First-principles data

Sr2CoPtO6 in I4/m
functional: HSE06
remark: doubtful: it includes the strain energy of another functional's geometry
formation energy from the elements: -1.6 eV per atom

VCo5Cu2 in I4/mmm
functional: PBEsol
remark: doubtful
total magnetic moment per atom: 0.6 μB per atom